DFT results

We ran PBE on ZrHfSr2O6 (space group P4/mbm, tetragonal) (remark: doubtful: it includes the strain energy of another functional's geometry) and found that its total-energy difference E − E(ordered I4/m) is -0.053 meV/atom.
We ran r²SCAN on TiHfSr2O6 (space group P4/mcc, tetragonal) (remark: doubtful: it includes the strain energy of another functional's geometry) and found that its total-energy difference E − E(ordered I4/m) is 8.318 meV/atom.
We ran r²SCAN+rVV10 on SnHfSr2O6 (space group P4/mcc, tetragonal) (remark: doubtful: it includes the strain energy of another functional's geometry) and found that its total-energy difference E − E(ordered I4/m) is 4.949 meV/atom.
When WMgSr2O6 (space group P4/mbm, tetragonal) is calculated with revPBE (remark: doubtful: it includes the strain energy of another functional's geometry), the total-energy difference E − E(ordered I4/m) is 182.8 meV/atom.